r2SCAN run on cubic Y4Ir7Pb6 (Im-3m) finished: B0 = 139 GPa
r2SCAN+D3(BJ) run on triclinic C16H22O8 (P-1) finished: B0 = 11 GPa
r2SCAN run on tetragonal Ru4Pd5 (I4/mmm) finished: B0 = 235 GPa
PET-OMat-S (machine-learned potential) run on cubic CrMn2Pd (Fm-3m) (remark: doubtful: the cell is unstable against strain in DFT) finished: B0 = 130 GPa
r2SCAN run on tetragonal calcium molybdenum oxide (I4_1/a), external pressure of 16 GPa finished: B0 = 156 GPa; vs measured: CaMoO4 (I41/a) at ambient pressure: bulk modulus 80.5 GPa (single crystal, 298 K, Reuss value from single-crystal elastic constants)
MACE-MPA-0 (machine-learned potential) run on triclinic Ta3NbSn2Se12 (P1) (remark: doubtful: it relaxed to a cell whose proportions differ from the given one's by over 8%) finished: B0 = 11 GPa
MACE-MPA-0 (machine-learned potential) run on CoCu3 (I4/mmm) finished: B0 = 141 GPa
PET-OMat-S (machine-learned potential) run on rhombohedral TlSbSe2 (R-3m) finished: B0 = 36 GPa
PET-OMat-S (machine-learned potential) run on HfZr3Mo2Si4 (Cm) finished: B0 = 158 GPa
PBEsol run on tetragonal Ag6Si (P4/mmm) finished: B0 = 111 GPa
rev-vdW-DF2 run on trigonal zirconium(IV) molybdate (P-3m1) (remark: doubtful: the cell is unstable against strain in DFT) finished: B0 = 31 GPa; vs measured: ZrMo2O8 (α, P-31c): bulk modulus 17 GPa
MACE-MPA-0 (machine-learned potential) run on rhombohedral KIrSe2 (R-3m) finished: B0 = 62 GPa
HSE06 run on ScRhInAl4 (P4/mmm) finished: B0 = 104 GPa
PBEsol run on monoclinic PbCdF4 (C2/m), in the PbCuF4 lattice finished: B0 = 56 GPa
MACE-MPA-0 (machine-learned potential) run on tetragonal CaCoNiSi2 (P4_2/mmc) finished: B0 = 98 GPa
MACE-MPA-0 (machine-learned potential) run on monoclinic RhRu4Ni3 (P2/m) finished: B0 = 255 GPa
SevenNet-l3i5 (machine-learned potential) run on rhombohedral Mg2YAsO6 (R3) finished: B0 = 151 GPa
PET-OMat-S (machine-learned potential) run on Pb9SnBi2 (P4/mmm) finished: B0 = 42 GPa
SevenNet-l3i5 (machine-learned potential) run on orthorhombic MgGa2SnN4 (Pmm2) finished: B0 = 141 GPa
r2SCAN run on rhombohedral SbInF6 (R-3) finished: B0 = 15 GPa
PBEsol run on orthorhombic Gd3Pb7 (Cmmm) finished: B0 = 55 GPa
PBEsol run on hexagonal Hf3Ti3CoSeS (P-6) finished: B0 = 156 GPa
PET-OMAD-S (machine-learned potential) run on monoclinic W3Cu2Al4 (C2/m) finished: B0 = 177 GPa
r2SCAN+D3(BJ) run on rhombohedral Sc2S2Se (R-3m) finished: B0 = 40 GPa